First-principles data

crystal	space group	case	theory	remark	ΔE_sub [eV]
β-MoB2	R-3m, rhombohedral	Sc atom occupying a Mo lattice site (ScMo), 1 in 8	r2SCAN+SOC	-	-0.70
rhombohedral Ta2W5	R-3m, rhombohedral	Mo atom occupying a W lattice site (MoW) (next to 4 Ta and 4 W), 1 in 20	PET-OMat-S (machine-learned potential)	-	-0.11
monoclinic In2AlP3	Pm, monoclinic	Ge atom occupying an Al lattice site (GeAl) (site 2 of 2), 1 in 4	LDA	doubtful: it includes the strain energy of another functional's geometry	1.78
orthorhombic ordered Sn0.5Ge0.5O2	Pmmm, orthorhombic	Pb atom occupying a Sn lattice site (PbSn) (site 2 of 2), 1 in 6	r2SCAN	-	3.41